First-principles data

L11 PtCu, neutral platinum monovacancy, 32-atom host supercell
functional: DFT-PBE
mean radial displacement of the defect's first coordination shell (positive outward): -0.051 Å
maximum change in position of a host atom: 0.060 Å

GaAlN2 in P3m1, (11-20) surface, 7.9 Å film
functional: vdW-DF
ionisation energy: 5.73 eV

AlTaO$_4$ (aluminum orthotantalate) in I$\bar{4}$m2, (100)-oriented surface, slab thickness = 7.6 Å
functional: DFT (LDA)
specific surface energy: 1.17 J/m2

(110) B2 ScAg surface in Pm$\bar{3}$m, slab thickness = 7.3 Å
functional: PW91
specific surface energy: 1.26 J/m2

WMo2ReS8 in Pmm2, W_Mo^× (site 2 of 2), 24 atoms per supercell
functional: PBE+D3(BJ)
remark: doubtful: the cells may differ in a second way, such as a distortion that only some of them made, so their differences needn't come from the stated change
density of states within about 0.4 eV of the Fermi energy: 0.159 states/eV per atom

Li$_4$Mg$_3$Bi in Im$\bar{3}$m
functional: PET-OMat-S (machine-learned potential)
Hill shear modulus: 17.32 GPa
VRH-averaged elastic modulus E: 43.20 GPa
maximum zone-centre phonon frequency ω$_{max}$ of the modelled cell: 313.6 cm⁻¹
Poisson's ratio from the Hill-averaged bulk and shear moduli: 0.247
polycrystalline longitudinal sound velocity: 4.049 km s⁻¹
polycrystalline shear wave velocity: 2.348 km s⁻¹

ZrSnS2Se2 in Pm, sheet, 1 layer
functional: optB88-vdW
remark: doubtful
vacuum work function: 6.12 eV

Rh$_2$O$_3$ (dirhodium trioxide) in R$\bar{3}$c, (0001)-oriented surface, slab thickness = 7.0 Å
functional: WC
ionisation energy: 4.90 eV

TaSnS$_2$ in P6$_3$/mmc, neutral tin monovacancy, 32-atom host supercell
functional: DFT-PBEsol
density of states within about 0.4 eV of the Fermi energy: 0.371 states/eV per atom

(11$\bar{2}$0) CdHgZn$_2$S$_4$ surface in P3m1, slab thickness = 3.9 Å
functional: DFT-PBEsol
ionisation energy: 6.14 eV

Ga$_2$CO in P3m1
functional: PBEsol+D3(BJ)
density of states within about 0.2 eV of the Fermi energy: 0.120 states/eV per atom

As$_4$Se$_3$S$_3$, nanosheet
functional: HSE06@PBE
remark: doubtful
EA: 3.38 eV

Li$_3$InCo$_2$O$_6$ in C2/m
functional: DFT-HSE06
calculated band-gap energy: 4.18 eV

orthorhombic palladium monosilicide
functional: DFT-PBEsol
density of states within about 0.2 eV of the Fermi energy: 0.255 states/eV per atom

Zn$_2$SSe in R3m, neutral zinc monovacancy (next to 3 S and 1 Se), 28-atom host supercell
functional: DFT-PBE
mean radial displacement of the defect's first coordination shell (positive outward): -0.017 Å
maximum change in position of a host atom: 0.128 Å

InS in P63/mmc, sheet, 4 layers
functional: PBE+D3(BJ)
EA: 4.81 eV